At the DFT (r2SCAN) level, PdBa4O6 in No. 167 (remark: doubtful) shows a conduction-band effective mass of 2.40 m_e.
According to DFT (PBEsol), zinc-blende Si0.5Ge0.5 (remark: doubtful: it includes the strain energy of another functional's geometry) has a relative total energy (Pm phase taken as zero) of -9.11 meV per atom.